{"compound": "Ti6CuTe2", "space_group": "P-62m", "method": "GGA-PBEsol", "density of states within about 0.2 eV of the Fermi level [states/eV per atom]": 0.704}